DFT results

Task: estimate the PBEsol result for randomly placed interstitial N atoms in Mo in Im-3m (6.0 per 100 lattice sites).
Answer: typical nearest-neighbour N–N separation 3.94 Å, typical nearest-neighbor distance from N to Mo 1.96 Å and typical nearest-neighbour Mo–Mo separation 2.64 Å

Task: estimate the PBEsol result for amorphous W60N15O25 (melt-quenched) (remark: its elements have begun to separate, so it may depend on the cell's size; a learned potential made the glass).
Answer: typical nearest N–N distance 2.91 Å, typical distance from N to its nearest O neighbor 2.62 Å, typical distance from N to its nearest W neighbor 1.99 Å, typical nearest O–O distance 2.52 Å, typical distance from O to its nearest W neighbor 1.97 Å and typical nearest W–W distance 2.62 Å

Q: What does PBEsol give for N atoms randomly occupying interstitial sites in cubic ruthenium monoaluminide in #221 (6.1 defects per 100 lattice sites)?
A: The typical nearest-neighbour N–N separation is 3.85 Å, the typical nearest-neighbor distance from N to Al is 1.84 Å, the typical nearest-neighbor distance from N to Ru is 2.08 Å, the typical nearest-neighbour Al–Al separation is 2.92 Å, the typical nearest-neighbor distance from Al to Ru is 2.55 Å and the typical nearest-neighbour Ru–Ru separation is 2.94 Å.

Q: What does PBEsol give for N atoms randomly occupying interstitial sites in hexagonal cobalt metal in #194 (6.2 per 100 host sites, ferromagnetic initial configuration)?
A: The typical nearest-neighbour N–N separation is 3.35 Å, the typical nearest-neighbor distance from N to Co is 1.81 Å and the typical nearest-neighbour Co–Co separation is 2.40 Å.